r2SCAN+rVV10 with HSE06 band edges run on Ta(110)/hexagonal GaN(11-20) interface, lattice match 2 (remark: this method failed a lab check: a barrier's change between two metals on one substrate) finished: electron barrier = 0.670 eV, hole barrier = 2.53 eV
r2SCAN+rVV10 with HSE06 band edges run on Mo(110) on top of Li₃PO₄(010) (lithiophosphate structure) finished: electron barrier = 3.73 eV
r2SCAN+rVV10 with HSE06 band edges run on monolayer PtSe2 on Zr(0001) (remark: the sheet didn't stay whole; this method failed a lab check: a barrier's change between two contacts, against spectra) finished: electron barrier = 1.24 eV, hole barrier = 0.504 eV
r2SCAN+rVV10 with HSE06 band edges run on Pm-3m ScPt3(100) on Pnnm RuSb2(010), fit 2 (remark: this method failed a lab check: a barrier's change between two metals on one substrate) finished: electron barrier = -0.0835 eV, hole barrier = 0.605 eV